{"compound": "H-decorated O vacancy near the interface of amorphous HfO2 on amorphous In2O3", "system": "1.0 Å into the amorphous HfO2 from interface 1", "method": "HSE06 hybrid DFT", "remark": "one site in one model; a lower structure may be missing; the passivant doesn't stay bonded at the defect; a nearby site is lower; a lower state of another sort isn't counted; its depth differs with its charge; not checked against measurements", "passivation reaction energy (negative if exothermic) exchanging atoms with H2 molecules (Fermi level at mid-gap of amorphous In2O3) [eV]": -2.07}
{"compound": "near-interface Al_Ga with added H in a-SiO2/a-InGaZnO4 (model 2)", "system": "2.3 Å into the amorphous InGaZnO4 from interface 1", "method": "HISS", "remark": "one site in one model; not checked against measurements", "passivation reaction energy (negative if exothermic) exchanging atoms with H2 molecules (Fermi level at mid-gap of amorphous InGaZnO4) [eV]": -1.89}
{"compound": "H-decorated O vacancy near the interface of amorphous Al2O3 on amorphous InGaZnO4", "system": "0.2 Å into the amorphous InGaZnO4 from interface 1", "method": "r2SCAN meta-GGA", "remark": "one site in one model; a lower structure may be missing; the passivant doesn't stay bonded at the defect; its depth differs with its charge; not checked against measurements", "passivation reaction energy (negative if exothermic) exchanging atoms with H2 molecules (Fermi level at mid-gap of amorphous InGaZnO4) [eV]": -1.45}
{"compound": "O vacancy with added 2 H near the interface of SiO2 on the polar faces of 4H-SiC", "system": "0.9 Å into the amorphous SiO2 from interface 1, the Si face, (0001), of 4H-SiC against SiO2", "method": "r2SCAN meta-GGA", "remark": "one site in one model; not checked against measurements", "passivation reaction energy (negative if exothermic) exchanging atoms with H2 molecules (Fermi level at mid-gap of 4H-SiC) [eV]": -0.07}
{"compound": "Si vacancy with added 2 H near the interface of SiO2 on Si(001) (model 3)", "system": "3.4 Å into the Si from interface 1", "method": "r2SCAN meta-GGA", "remark": "one site in one model; a nearby site is lower; a lower state of another sort isn't counted; includes a wider rearrangement of the stack; not checked against measurements", "passivation reaction energy (negative if exothermic) exchanging atoms with H2 molecules (Fermi level at mid-gap of Si) [eV]": -1.33}
{"compound": "an O vacancy with added 2 H near the interface of amorphous HfO2 on amorphous InGaZn4O7", "system": "6.7 Å into the amorphous InGaZn4O7 from interface 1", "method": "HSE06 hybrid DFT", "remark": "one site in one model; a lower structure may be missing; the passivant doesn't stay bonded at the defect; includes a wider rearrangement of the stack; not checked against measurements", "passivation reaction energy (negative if exothermic) exchanging atoms with H2 molecules (Fermi level at mid-gap of amorphous InGaZn4O7) [eV]": -2.27}